r²SCAN+U gives wolframite-type MoMnO<sub>4</sub> a mean Mn spin magnetic moment including the spin polarization it induces of 5 Bohr magnetons.
r2SCAN meta-GGA predicts that Ga<sub>11</sub>PdCa in C2/m, no. 12 has a plasma frequency of 5.78 eV, an rms Fermi velocity ⟨v_F²⟩^(1/2) of 8.67 ×10⁵ m/s, a bulk resistivity × electron mean free path of 13.8 ×10⁻¹⁶ Ω m², a ħω_p,min of 5.17 eV, a largest principal plasma frequency of 6.40 eV and a ρ × λ (best axis) of 11.9 ×10⁻¹⁶ Ω m².
r2SCAN meta-GGA gives Ga<sub>5</sub>Zn<sub>5</sub>Ag<sub>2</sub> in C2/m, no. 12 an E<sub>form</sub> of 0.1 eV per atom.
r²SCAN+U+rVV10 predicts that Cr2XeF10 in P-1 has a B/G ratio of 1.87, a P-wave velocity V<sub>P</sub> of 3.25 km s⁻¹, a speed of sound (transverse waves) of 1.81 km s⁻¹, a Debye velocity of 2.02 km s⁻¹, a T<sub>Debye</sub> of 246 K and a glass limit of κ<sub>lat</sub> of 0.64 W/m-K.
r²SCAN+U+rVV10 predicts that CoMg<sub>2</sub>Br<sub>6</sub> in P-31m, no. 162 has a m<sub>e</sub>* in the ab plane of 10 m₀.
r2SCAN meta-GGA predicts that PdRhSr₄ in #15 has a density of states at the Fermi energy of 0.54 per eV per atom.
r²SCAN+U predicts that MoBaF<sub>6</sub> in R-3, no. 148 has a Mo–F nearest-neighbor distance of 1.97 Å and a Ba–F nearest-neighbor distance of 2.62 Å.
r²SCAN+rVV10 gives Ba<sub>6</sub>As<sub>2</sub>NS in P2<sub>1</sub>/c, no. 14 a volume per atom of 34 Å³/atom.